Calculated properties

We ran PBE0-D3(BJ)/SMD//B3LYP-D4 on F⁻ attack on Si(OH)₃-OH with Si–O bond breaking in aqueous medium (3 additional explicit H₂O, etchant at 1 mol L⁻¹, associative reaction path) (remark: this method missed its lab check) and found that its Gibbs energy barrier at 25 °C (largest rise from the reactants or any minimum reached first) is 72.2 kJ/mol and its log10 of the Eyring rate per bond in s⁻¹ (25 °C, 1 mol/L of etchant) is 0.1. When an MFM capacitor at V = 0 (film: Pca21 HfO₂ (001), both electrodes: Pt (111)) (8 cation layers thick, fcc Pt strained to match the film, abrupt interfaces, single domain, polarization referenced to cubic fluorite) is calculated with LDA on r²SCAN+rVV10 geometries (remark: not checked against measurements; the electrode is strained by up to 6.2%; an electrode reconstructed), the out-of-plane electric field in the film (negative if it opposes the polarization) is 1.3 MV/cm. We ran r²SCAN on boron substituting for silicon at the Σ3 (112)[11̄0] symmetric tilt grain boundary in fluorite CoSi₂ (solute coverage of one atom per 1.04 nm²) (remark: not checked against measurements; may not be fully relaxed; the fracture surfaces are metastable) and found that its Rice-Wang change in the work of separation per solute atom (negative if embrittling) (solute left where the cleavage finds it) is -0.10 eV, its change in the work of separation per area (solute left where the cleavage finds it) is -0.02 J/m² and its free-surface segregation energy from a substitutional site in bulk CoSi2 (negative if bound) (solute left where the cleavage finds it) is -1.03 eV. When an H atom (neighbours Ga at 1.56 Å (which has 2 O), Ga at 1.96 Å (4 O); nearest O at 2.30 and 2.50 Å) at an O vacancy holding one H (charge 0; as H on metal; the missing O was bonded to 1 Ga and 2 Zn; nearest metals Ga at 1.6 Å, Zn at 1.7 Å, Zn at 2.3 Å, Ga at 3.2 Å and Ga at 3.4 Å) in amorphous gallium-zinc oxide (1:1 Ga:Zn) is calculated with LAK on r²SCAN geometries (remark: not checked against measurements; a learned potential made the glass; this form is never the stable one in HSE06), the isotropic ¹H hyperfine coupling is 143 MHz, the principal ¹H hyperfine value (smallest in size) is 141 MHz, the principal ¹H hyperfine value (middle in size) is 142 MHz and the principal ¹H hyperfine value (largest in size) is 146 MHz.